DFT results

the NHNH adsorbate on Mo(321) was studied in rev-vdW-DF2, where its closest N(ads)–Mo(surf) contact equals 2.13 angstrom, its d_N–H of the adsorbed species equals 1.03 angstrom and its N–N bond distance in the adsorbate equals 1.48 angstrom.